Calculated properties

crystal, space group, system, method, remark, E_surf [J m-2]
(102) Ti6ON2 surface, "Pnnm, orthorhombic", -, r2SCAN+rVV10, -, 2.96
scandium zirconium nitride (ScZr4N4), "I4/m, tetragonal", (100)-oriented surface, r2SCAN, -, 1.96
(110) RbSbF5 surface, "P1, triclinic", -, r2SCAN+rVV10, -, 0.23
Ti3Ni2 intermetallic, "Pmmm, orthorhombic", "(010)-oriented surface, spin-paired calculation", r2SCAN, -, 2.33
(10-1) Ag16Cu8RuO32P7 surface, "P1, triclinic", -, r2SCAN, perhaps lowered by a distortion, 0.52
strontium zirconium molybdenum oxide (Sr8Zr7MoO24), "P-1, triclinic", (001)-oriented surface, r2SCAN, -, 1.24
Ta6ReAu intermetallic, "Pm-3, cubic", (110)-oriented surface, r2SCAN+rVV10, -, 3.49
lanthanum nickel silicide (La16NiSi11), "P-4, tetragonal", "(210)-oriented surface, spin-paired calculation", r2SCAN, -, 0.97
MgPt5 intermetallic, "Cmmm, orthorhombic", (010)-oriented surface, r2SCAN, -, 1.89
TiB, Cmcm, (010) surface, r2SCAN, -, 2.06
terbium palladium germanide (Tb2Pd5Ge2), "C2/m, monoclinic", (20-1)-oriented surface, r2SCAN, -, 1.39
niobium zinc carbide (Nb4Zn2C), "Fd-3m, cubic", (211)-oriented surface, r2SCAN, -, 2.31